silicon (Si), tellurium substitutional (Te_Si), in the q = 0 charge state by r2SCAN (remark: such values missed their lab check; one k-point can split like atoms by about 0.3 eV; the frozen core may make Si's shifts 10 to 20% too large) → initial-state Si 2p binding-energy shift from the perfect crystal (one atom 2.6 Å from the defect's centre) 0.67 eV, initial-state Si 2p binding-energy shift from the perfect crystal (mean over 3 atoms 2.7 Å from the defect's centre) 0.48 eV, initial-state Si 2p binding-energy shift from the perfect crystal (mean over 9 atoms 3.9 Å from the defect's centre, the lower in value of 2 sorts there) 0.12 eV, initial-state Si 2p binding-energy shift from the perfect crystal (mean over 3 atoms 3.9 Å from the defect's centre, the higher in value of 2 sorts there) 0.17 eV